- NaCuHfS3 [P21/m]: r2SCAN electron density of states mass 1.2 m_e, effective density of conduction states at 300 K 3.1e+19 per cm³, distance to the next conduction band 0.36 eV, hole mass 1.1 m_e, hole density of states mass 2.5 m_e, effective density of valence states at 300 K 1e+20 per cm³
- Rb2LiScCl6 [Fm-3m]: r2SCAN+rVV10 electron density of states mass 10 m_e, effective density of conduction states at 300 K 8.2e+20 per cm³, distance to the next conduction band 0.00 eV, hole mass 1.8 m_e, hole density of states mass 7.3 m_e, effective density of valence states at 300 K 4.9e+20 per cm³
- MgCd3Te4 [P-43m]: r2SCAN+rVV10 electron density of states mass 0.13 m_e, effective density of conduction states at 300 K 1.1e+18 per cm³, distance to the next conduction band 1.18 eV, hole mass 0.67 m_e, hole density of states mass 2.1 m_e, effective density of valence states at 300 K 7.4e+19 per cm³
- C6H5BKN3 [P-1]: r2SCAN+rVV10 electron density of states mass 6.7 m_e, effective density of conduction states at 300 K 4.3e+20 per cm³, distance to the next conduction band 0.00 eV, hole mass 33 m_e, hole density of states mass 14 m_e, effective density of valence states at 300 K 1.3e+21 per cm³
- Rb2Pb2Ge2O7 [P-3m1]: r2SCAN electron density of states mass 1.0 m_e, effective density of conduction states at 300 K 2.6e+19 per cm³, distance to the next conduction band 1.60 eV, hole mass 3.5 m_e, hole density of states mass 9.9 m_e, effective density of valence states at 300 K 7.8e+20 per cm³
- Ge2TeSe [R3m]: r2SCAN+rVV10 electron density of states mass 0.87 m_e, effective density of conduction states at 300 K 2e+19 per cm³, distance to the next conduction band 1.38 eV, hole mass 0.39 m_e, hole density of states mass 1.5 m_e, effective density of valence states at 300 K 4.8e+19 per cm³
- CsMgAcF6 [Imma]: r2SCAN electron density of states mass 0.50 m_e, effective density of conduction states at 300 K 9e+18 per cm³, distance to the next conduction band 1.17 eV, hole mass 12 m_e, hole density of states mass 15 m_e, effective density of valence states at 300 K 1.5e+21 per cm³
- Ba2DyBiO6 [Fm-3m]: r2SCAN electron density of states mass 0.68 m_e, effective density of conduction states at 300 K 1.4e+19 per cm³, distance to the next conduction band 2.40 eV, hole mass 2.2 m_e, hole density of states mass 7.3 m_e, effective density of valence states at 300 K 5e+20 per cm³
- K3PaGe2Se6 [C2/m]: r2SCAN+rVV10 electron density of states mass 21 m_e, effective density of conduction states at 300 K 2.3e+21 per cm³, distance to the next conduction band 0.07 eV, hole mass 1.1 m_e, hole density of states mass 2.7 m_e, effective density of valence states at 300 K 1.1e+20 per cm³
- K2Sn2Ge2O7 [P-3m1]: r2SCAN electron density of states mass 0.98 m_e, effective density of conduction states at 300 K 2.4e+19 per cm³, distance to the next conduction band 2.08 eV, hole mass 1.9 m_e, hole density of states mass 2.3 m_e, effective density of valence states at 300 K 8.7e+19 per cm³
- Sr7CaMn5Ti3O24 [Cm]: r2SCAN+U electron density of states mass 1.3 m_e, effective density of conduction states at 300 K 3.6e+19 per cm³, distance to the next conduction band of its spin 0.16 eV, distance to the conduction bottom of the other spin 0.00 eV, hole mass 1.7 m_e, hole density of states mass 2.1 m_e
- CuGa3As2Se2 [P-4m2]: r2SCAN electron density of states mass 0.054 m_e, effective density of conduction states at 300 K 3.2e+17 per cm³, distance to the next conduction band 1.02 eV, hole mass 0.59 m_e, hole density of states mass 1.4 m_e, effective density of valence states at 300 K 4e+19 per cm³